Calculated properties

compound; symmetry; functional; valence spin splitting [meV]; valence spin splitting coefficient α [eV Å]; conduction spin splitting [meV]; conduction spin splitting coefficient α [eV Å]
C3H6N7NaO2; C2/c; r2SCAN with spin–orbit coupling; 0.00; 0.00; 0.00; 0.00